Computed values

Formula, Case, Functional, Cu kinetic energy perpendicular to the surface at 10.59 fs [eV], Cu kinetic energy perpendicular to the surface at 22.43 fs [eV], Cu kinetic energy perpendicular to the surface at 35.12 fs [eV], Cu kinetic energy perpendicular to the surface at 45.98 fs [eV], Cu kinetic energy perpendicular to the surface at 59.4 fs [eV], Cu kinetic energy perpendicular to the surface at 71.32 fs [eV]
"initially bare Cu(111), then modified (added Cl: 9.1 per nm²)", "recoil ejection of Cu from the surface, kick along the outward normal to the Cu atom, which has 9 Cu-Cu and 3 Cu-Cl bonds to the surface and lies 1.60 Å below the highest atom, 0.66 nm² cell at 0 K, one trajectory after a recoil of 7.485 eV", r2SCAN molecular dynamics, 7.21, 6.28, 5.71, 5.53, 4.99, 4.25